First-principles data

compound	symmetry	case	method	remark	result
lithium hexafluorobismuthate	R-3	valence-band holes	HSE06 with spin–orbit coupling	The holes are so heavy that they may hop rather than move in bands, which the calculation assumes	S at carrier concentration 1e+18 cm⁻³ and T = 900 K 949 μV/K; S at carrier concentration 1e+19 cm⁻³ and T = 900 K 751 μV/K; S at carrier concentration 1e+20 cm⁻³ and T = 900 K 552 μV/K; S at carrier concentration 1e+21 cm⁻³ and T = 900 K 354 μV/K
Mg2Rh5BeB2	P4/mbm	holes	r²SCAN with spin–orbit coupling	The undoped crystal's own electrons and holes change the coefficient by 10 μV/K or more up to 10²¹ per cm³ at 300 K, up to 10²¹ at 600 K and up to 10²¹ at 900 K, and the second set's often at heavier doping and lower temperature too. Those values hang on the overlap, and on giving electrons and holes the same relaxation time. r2SCAN can close a real gap	S at carrier concentration 1e+18 cm⁻³ and T = 900 K 8 μV/K; S at carrier concentration 1e+19 cm⁻³ and T = 900 K 8 μV/K; S at carrier concentration 1e+21 cm⁻³ and T = 900 K 7 μV/K
As1 Ba1 Cu1	P6<sub>3</sub>/mmc	valence-band holes	r²SCAN with spin–orbit coupling	The undoped crystal's own electrons and holes change the coefficient by 10 μV/K or more up to 10²⁰ per cm³ at 300 K, up to 10²⁰ at 600 K and up to 10²⁰ at 900 K, and the second set's often at heavier doping and lower temperature too. Those values, of which some even have their sign reversed, hang on the overlap, and on giving electrons and holes the same relaxation time. r2SCAN can close a real gap. HSE06 gives these bands a gap of 0.10 eV	S at carrier concentration 1e+18 cm⁻³ and T = 900 K 9 μV/K
Zn2Ni3O8	C2/m	holes	HSE06 with spin–orbit coupling	-	S at carrier concentration 1e+18 cm⁻³ and T = 900 K 840 μV/K; S at carrier concentration 1e+19 cm⁻³ and T = 900 K 641 μV/K; S at carrier concentration 1e+20 cm⁻³ and T = 900 K 443 μV/K; S at carrier concentration 1e+21 cm⁻³ and T = 900 K 245 μV/K
zinc telluride	P6<sub>3</sub>mc	valence-band holes	HSE06 with spin–orbit coupling	-	S at carrier concentration 1e+18 cm⁻³ and T = 900 K 595 μV/K; S at carrier concentration 1e+19 cm⁻³ and T = 900 K 398 μV/K; S at carrier concentration 1e+20 cm⁻³ and T = 900 K 209 μV/K; S at carrier concentration 1e+21 cm⁻³ and T = 900 K 72 μV/K
Mo2 Se2 Te4 W1	P3m1	conduction electrons	r²SCAN with spin–orbit coupling	The undoped crystal's own electrons and holes change the coefficient by 10 μV/K or more up to 10¹⁸ per cm³ at 600 K and up to 10¹⁹ at 900 K, and the second set's often at heavier doping and lower temperature too. Those values hang on the gap, and on giving electrons and holes the same relaxation time. r2SCAN usually makes a gap too narrow. HSE06 gives these bands a gap of 0.71 eV	S at carrier concentration 1e+21 cm⁻³ and T = 900 K -85 μV/K
strontium peroxide	C2/c	valence-band holes	HSE06 with spin–orbit coupling	-	S at carrier concentration 1e+18 cm⁻³ and T = 900 K 902 μV/K; S at carrier concentration 1e+19 cm⁻³ and T = 900 K 704 μV/K; S at carrier concentration 1e+20 cm⁻³ and T = 900 K 505 μV/K; S at carrier concentration 1e+21 cm⁻³ and T = 900 K 308 μV/K
Ruddlesden-Popper Ba2SnO4	I4/mmm	holes	HSE06 with spin–orbit coupling	-	S at carrier concentration 1e+18 cm⁻³ and T = 900 K 860 μV/K; S at carrier concentration 1e+19 cm⁻³ and T = 900 K 661 μV/K; S at carrier concentration 1e+20 cm⁻³ and T = 900 K 463 μV/K; S at carrier concentration 1e+21 cm⁻³ and T = 900 K 268 μV/K
Ag2 Ge1 Hg1 S2 Se2	Fmm2	valence-band holes	HSE06 with spin–orbit coupling	-	S at carrier concentration 1e+18 cm⁻³ and T = 900 K 392 μV/K; S at carrier concentration 1e+19 cm⁻³ and T = 900 K 535 μV/K; S at carrier concentration 1e+20 cm⁻³ and T = 900 K 344 μV/K; S at carrier concentration 1e+21 cm⁻³ and T = 900 K 160 μV/K
Cu4Mo5O17	P-1	electrons	r²SCAN with spin–orbit coupling	The undoped crystal's own electrons and holes change the coefficient by 10 μV/K or more up to 10¹⁸ per cm³ at 600 K and up to 10¹⁹ at 900 K, and the second set's often at heavier doping and lower temperature too. Those values hang on the gap, and on giving electrons and holes the same relaxation time. r2SCAN usually makes a gap too narrow. HSE06 gives these bands a gap of 1.65 eV; The electrons are so heavy that they may hop rather than move in bands, which the calculation assumes	S at carrier concentration 1e+18 cm⁻³ and T = 900 K -243 μV/K
4H-SnS2	P63mc	holes	HSE06 with spin–orbit coupling	-	S at carrier concentration 1e+18 cm⁻³ and T = 900 K 864 μV/K; S at carrier concentration 1e+19 cm⁻³ and T = 900 K 665 μV/K; S at carrier concentration 1e+20 cm⁻³ and T = 900 K 467 μV/K; S at carrier concentration 1e+21 cm⁻³ and T = 900 K 272 μV/K
F1 H3 K1 O4 P1	P2<sub>1</sub>/c	conduction electrons	HSE06 with spin–orbit coupling	-	S at carrier concentration 1e+20 cm⁻³ and T = 900 K -171 μV/K